Simulation summary

Compound & Space group & Case & Method & Remark & Result \\
\hline
AlTaO4 & Cmmm & - & GGA-PBEsol & - & static permittivity 39.8 \\
Pb3TiF10 & Pmmm & - & LDA & doubtful: it includes the strain energy of another functional's geometry & energy of formation -2.74 eV per atom \\
V2Se2Te & R3m & - & rev-vdW-DF2 & - & net moment 0.77 μB per atom \\
MgCoO₂ & R3̄m & - & GGA-PBEsol & - & volume 9.2 Å³ per atom \\
TaReS₂Se₂ & P6̄m2 & - & r²SCAN & - & density of states within about 0.2 eV of the Fermi level 0.679 states/eV per atom \\
PtSi (platinum silicide) & Pm3̄m & in the unit cell of CoSi & GGA-PBEsol & - & bulk modulus 740 GPa \\
Pb7S2Se5 & R-3m & - & MACE-MPA-0 (machine-learned potential) & - & shear modulus (Hill average) 22.31 GPa; Young's modulus (Hill average) 57.44 GPa; elastic constant C11 73.03 GPa; elastic constant C12 26.29 GPa; elastic constant C13 35.44 GPa; elastic constant C33 64.34 GPa \\
VW₂Ge₃Si₃ & Cm & under biaxial strain of -3% in the (001) plane & GGA-PBE & - & density of states within about 0.2 eV of the Fermi level 0.311 states/eV per atom \\
Co₃RhAl₄ & Im3̄m & under biaxial strain of -2.25% in the (110) plane & GGA-PBE & - & volume 11.8 Å³ per atom \\
ZnSnO₂ & I4mm & - & LDA & - & volume 15.7 Å³ per atom \\
GeSi₂ & Cm & +2% strain applied along the [010] axis & GFN1-xTB (tight binding) & - & volume 22.9 Å³ per atom \\
CaPbAl₄Se₈ & P422 & - & PET-MAD-S 1.6 (machine-learned potential) & - & shear modulus (Hill average) 20.47 GPa; Young's modulus (Hill average) 51.89 GPa; elastic constant C11 50.93 GPa; elastic constant C12 29.09 GPa; elastic constant C13 19.82 GPa; elastic constant C33 105.0 GPa \\
MoTa₂ & P3̄m1 & - & GGA-PBE & - & density of states within about 0.2 eV of the Fermi level 0.965 states/eV per atom; shear modulus (Hill average) 62.07 GPa; Young's modulus (Hill average) 170.1 GPa; elastic constant C11 298.9 GPa; elastic constant C12 187.2 GPa; elastic constant C13 182.3 GPa \\
NbTaO4 & Cmmm & - & GGA-PBE & - & volume 12.0 Å³ per atom \\
rock-salt LuS & Fm-3m & - & GGA-PBEsol & - & density of states within about 0.2 eV of the Fermi level 0.425 states/eV per atom; mean Fermi velocity 9.170 10⁵ m/s \\
BaMgBiCl & P4/nmm & at 0.5 GPa & RPBE & - & volume 38.3 Å³ per atom \\